N-phase NaNbO3 by r²SCAN+rVV10 -> net magnetization 0.00 μ_B/atom
CdV2O4 (space group Fd-3m) by DFT-r2SCAN -> net magnetization 0.00 μ_B/atom
cubic AlZr7N8 (space group No. 225) by DFT-r2SCAN -> net magnetization 0.00 μ_B/atom
CdI2-type GeI2 by r²SCAN+rVV10 -> net magnetization 0.00 μ_B/atom
orthorhombic SrAuIn (space group No. 62) by r²SCAN+rVV10 -> net magnetization 0.00 μ_B/atom
MoSi2-type Au2Al (space group No. 139) by DFT-r2SCAN -> net magnetization 0.00 μ_B/atom
rock-salt YSb (space group No. 225) by r²SCAN+rVV10 -> net magnetization 0.00 μ_B/atom
tetragonal Ce2InGe2 (space group No. 127) by DFT-r2SCAN (remark: the magnetic order is undecided) -> net magnetization 0.00 μ_B/atom